Crystal	Case	Theory	Remark	Result
the gas-phase reaction Ru(PhEt)(dmbd) → Ru(PhEt) + dmbd	PhEt: ethylbenzene, dmbd: 2,3-dimethylbutadiene	PBE0-D3(BJ)	not checked against measurements	bond dissociation enthalpy at 298 K 353.8 kJ mol⁻¹; reaction entropy at 298 K and 1 bar 216 J/(mol K)
the gas-phase reaction SnH3(OH) → SnH3 + OH	-	ωB97M(2)//PBE0-D3(BJ)	not checked against measurements	bond dissociation enthalpy at 298 K 383.0 kJ mol⁻¹
the gas-phase reaction SbCl2(NCO) → SbCl2 + NCO	-	ωB97M-V//PBE0-D3(BJ)	not checked against measurements	bond dissociation enthalpy at 298 K 322.0 kJ mol⁻¹; Gibbs free energy of reaction at 298 K and 1 bar 275 kJ mol⁻¹; Gibbs free energy of reaction at 500 K and 1 bar 241 kJ mol⁻¹; Gibbs free energy of reaction at 700 K and 1 bar 208 kJ mol⁻¹
the gas-phase reaction AlMe2Cl(NMe3) → AlMe2Cl + NMe3	-	ωB97M-V//PBE0-D3(BJ)	this method missed its lab check	bond dissociation enthalpy at 298 K 134.7 kJ mol⁻¹; Gibbs free energy of reaction at 298 K and 1 bar 82 kJ mol⁻¹; Gibbs free energy of reaction at 500 K and 1 bar 46 kJ mol⁻¹; Gibbs free energy of reaction at 700 K and 1 bar 12 kJ mol⁻¹
gas-phase reaction AsH2(SiMe3) → AsH2 + SiMe3	-	PBE0-D3(BJ)	-	bond dissociation enthalpy at 298 K 282.6 kJ mol⁻¹; reaction entropy at 298 K and 1 bar 158 J/(mol K)
gas-phase reaction FeCpCl(CO)2 → FeCp(CO)2 + Cl	-	CCSD(T)//PBE0-D3(BJ)	a large T1 diagnostic	bond dissociation enthalpy at 298 K 299.6 kJ mol⁻¹
gas-phase reaction GaMe2(acac) → GaMe2 + acac	acac: acetylacetonato	PBE0-D3(BJ)	not checked against measurements	bond dissociation enthalpy at 298 K 444.2 kJ mol⁻¹; reaction entropy at 298 K and 1 bar 211 J/(mol K)
gas-phase reaction SnMe3(Me-amd) → SnMe3 + Me-amd	Me-amd: N,N'-dimethylacetamidinato	r²SCAN-D4//PBE0-D3(BJ)	not checked against measurements	bond dissociation enthalpy at 298 K 279.8 kJ mol⁻¹
gas-phase reaction AlH3(PMe3) → AlH3 + PMe3	-	PBE0-D3(BJ)	this method missed its lab check	bond dissociation enthalpy at 298 K 122.3 kJ mol⁻¹; reaction entropy at 298 K and 1 bar 133 J/(mol K)
gas-phase reaction AgCl(PEt3) → AgCl + PEt3	-	CCSD(T)//PBE0-D3(BJ)	not checked against measurements	bond dissociation enthalpy at 298 K 195.7 kJ mol⁻¹
gas-phase reaction In(SiCl3)Cl2 → InCl2 + SiCl3	-	ωB97M-V//PBE0-D3(BJ)	not checked against measurements	bond dissociation enthalpy at 298 K 248.6 kJ mol⁻¹; Gibbs free energy of reaction at 298 K and 1 bar 199 kJ mol⁻¹; Gibbs free energy of reaction at 500 K and 1 bar 162 kJ mol⁻¹; Gibbs free energy of reaction at 700 K and 1 bar 125 kJ mol⁻¹
gas-phase reaction As(nPr)Cl2 → AsCl2 + nPr	-	PBE0-D3(BJ)	-	bond dissociation enthalpy at 298 K 248.7 kJ mol⁻¹; reaction entropy at 298 K and 1 bar 195 J/(mol K)
gas-phase reaction SbH3 → SbH2 + H	-	ωB97M-V//PBE0-D3(BJ)	-	bond dissociation enthalpy at 298 K 274.9 kJ mol⁻¹; Gibbs free energy of reaction at 298 K and 1 bar 240 kJ mol⁻¹; Gibbs free energy of reaction at 500 K and 1 bar 216 kJ mol⁻¹; Gibbs free energy of reaction at 700 K and 1 bar 191 kJ mol⁻¹
gas-phase reaction SiMe2(OMe)2 → SiMe(OMe)2 + Me	-	PBE0-D3(BJ)	-	bond dissociation enthalpy at 298 K 385.3 kJ mol⁻¹; reaction entropy at 298 K and 1 bar 168 J/(mol K)
gas-phase reaction Zr(OH)4 → Zr(OH)3 + OH	-	ωB97M-V//PBE0-D3(BJ)	not checked against measurements	bond dissociation enthalpy at 298 K 519.2 kJ mol⁻¹; Gibbs free energy of reaction at 298 K and 1 bar 482 kJ mol⁻¹; Gibbs free energy of reaction at 500 K and 1 bar 457 kJ mol⁻¹; Gibbs free energy of reaction at 700 K and 1 bar 433 kJ mol⁻¹
the gas-phase reaction SiMe3F → SiMe3 + F	-	PBE0-D3(BJ)	-	bond dissociation enthalpy at 298 K 640.6 kJ mol⁻¹; reaction entropy at 298 K and 1 bar 143 J/(mol K)
gas-phase reaction Y(NEt2)3 → Y(NEt2)2 + NEt2	-	ωB97M-V//PBE0-D3(BJ)	not checked against measurements	bond dissociation enthalpy at 298 K 369.9 kJ mol⁻¹; Gibbs free energy of reaction at 298 K and 1 bar 305 kJ mol⁻¹; Gibbs free energy of reaction at 500 K and 1 bar 260 kJ mol⁻¹; Gibbs free energy of reaction at 700 K and 1 bar 216 kJ mol⁻¹
the gas-phase reaction SnCl2(OMe2) → SnCl2 + Me2O	-	PBE0-D3(BJ)	not checked against measurements	bond dissociation enthalpy at 298 K 66.7 kJ mol⁻¹; reaction entropy at 298 K and 1 bar 146 J/(mol K)
gas-phase reaction AlI3 → AlI2 + I	-	ωB97M-V//PBE0-D3(BJ)	not checked against measurements	bond dissociation enthalpy at 298 K 314.8 kJ mol⁻¹; Gibbs free energy of reaction at 298 K and 1 bar 273 kJ mol⁻¹; Gibbs free energy of reaction at 500 K and 1 bar 243 kJ mol⁻¹; Gibbs free energy of reaction at 700 K and 1 bar 213 kJ mol⁻¹
gas-phase reaction Fe(CO)4(py) → Fe(CO)3(py) + CO	py: pyridine	CCSD(T)//PBE0-D3(BJ)	a ground state's spin is unsure; a large T1 diagnostic	bond dissociation enthalpy at 298 K 135.9 kJ mol⁻¹
gas-phase reaction PBr3 → PBr2 + Br	-	PBE0-D3(BJ)	-	bond dissociation enthalpy at 298 K 249.3 kJ mol⁻¹; reaction entropy at 298 K and 1 bar 139 J/(mol K)
gas-phase reaction Hf(OMe)4(CO) → Hf(OMe)4 + CO	-	ωB97M(2)//PBE0-D3(BJ)	not checked against measurements	bond dissociation enthalpy at 298 K 6.5 kJ mol⁻¹
the gas-phase reaction SrF2 → SrF + F	-	PBE0-D3(BJ)	not checked against measurements	bond dissociation enthalpy at 298 K 555.2 kJ mol⁻¹; reaction entropy at 298 K and 1 bar 113 J/(mol K)
gas-phase reaction Bi(SMe)3 → Bi(SMe)2 + SMe	-	PBE0-D3(BJ)	not checked against measurements	bond dissociation enthalpy at 298 K 210.7 kJ mol⁻¹; reaction entropy at 298 K and 1 bar 167 J/(mol K)
gas-phase reaction NbF5(PH3) → NbF5 + PH3	-	r²SCAN-D4//PBE0-D3(BJ)	not checked against measurements	bond dissociation enthalpy at 298 K 47.0 kJ mol⁻¹
gas-phase reaction Ga(CH2SiMe3)Cl2 → GaCl2 + CH2SiMe3	-	r²SCAN-D4//PBE0-D3(BJ)	not checked against measurements	bond dissociation enthalpy at 298 K 298.9 kJ mol⁻¹
the gas-phase reaction ScCl3(NMe3) → ScCl3 + NMe3	-	r²SCAN-D4//PBE0-D3(BJ)	not checked against measurements	bond dissociation enthalpy at 298 K 171.5 kJ mol⁻¹
the gas-phase reaction Ga(Me-amd) → Ga + Me-amd	Me-amd: N,N'-dimethylacetamidinato	ωB97M-V//PBE0-D3(BJ)	not checked against measurements	bond dissociation enthalpy at 298 K 348.4 kJ mol⁻¹; Gibbs free energy of reaction at 298 K and 1 bar 313 kJ mol⁻¹; Gibbs free energy of reaction at 500 K and 1 bar 287 kJ mol⁻¹; Gibbs free energy of reaction at 700 K and 1 bar 261 kJ mol⁻¹
gas-phase reaction LaCp2(OH) → LaCp2 + OH	-	CCSD(T)//PBE0-D3(BJ)	not checked against measurements; a large T1 diagnostic	bond dissociation enthalpy at 298 K 521.2 kJ mol⁻¹
gas-phase reaction AlMe2(acac) → AlMe2 + acac	acac: acetylacetonato	ωB97M(2)//PBE0-D3(BJ)	not checked against measurements	bond dissociation enthalpy at 298 K 578.0 kJ mol⁻¹
the gas-phase reaction Al(NMe2)(OiPr)2 → Al(OiPr)2 + NMe2	-	ωB97M(2)//PBE0-D3(BJ)	not checked against measurements	bond dissociation enthalpy at 298 K 388.8 kJ mol⁻¹
gas-phase reaction AsCl3 → AsCl2 + Cl	-	ωB97M(2)//PBE0-D3(BJ)	-	bond dissociation enthalpy at 298 K 307.1 kJ mol⁻¹